| compound | space group | functional | remark | bulk over shear modulus | longitudinal sound speed [km/s] | transverse sound speed [km/s] | mean sound speed [km/s] | Debye temperature [K] | minimum lattice thermal conductivity [W/(m K)] |
|---|---|---|---|---|---|---|---|---|---|
| Ca2RhCuIn | Imm2 | r2SCAN | metallic, and in good metals electrons carry most of the heat | 2.39 | 4.26 | 2.21 | 2.47 | 262 | 0.61 |
| W2NaRb3O8 | #164 | r2SCAN | - | 1.79 | 3.20 | 1.81 | 2.01 | 227 | 0.54 |
| Pt2Sc2SbAs | #6 | r2SCAN | - | 2.30 | 4.64 | 2.43 | 2.72 | 297 | 0.71 |
| Pd4Pt4Al | I4/mmm | r2SCAN | metallic, and in good metals electrons carry most of the heat | 3.57 | 4.45 | 2.01 | 2.26 | 274 | 0.78 |
| GaNbTa2 | #123 | r2SCAN | metallic, and in good metals electrons carry most of the heat | 2.27 | 4.84 | 2.55 | 2.85 | 329 | 0.83 |
| Y2Al3Ge | Pmm2 | r2SCAN | metallic, and in good metals electrons carry most of the heat | 1.44 | 5.79 | 3.48 | 3.84 | 412 | 0.92 |
| Cu2P3O10 | #11 | r2SCAN | - | 2.09 | 6.44 | 3.49 | 3.89 | 518 | 1.5 |
| Rh6ZrSi4 | #187 | r2SCAN | metallic, and in good metals electrons carry most of the heat | 2.43 | 6.43 | 3.31 | 3.71 | 458 | 1.2 |